According to r2SCAN+rVV10, a surface Zr atom (bonded to 6 O, and to S of the adsorbate; 1.6 Å below the adsorbate-free surface's top heavy atom) beside intact adsorbed EtSH on OH-terminated m-ZrO2(-111) (4.5 bridging OH nm⁻²) (coverage 0.75 per nm²) (remark: at best metastable, as a reacted form is lower) has a shortest bond length Zr-O of 2.03 Å, a longest bond length Zr-O of 2.33 Å and a bond length Zr-S (to the adsorbate) of 2.90 Å.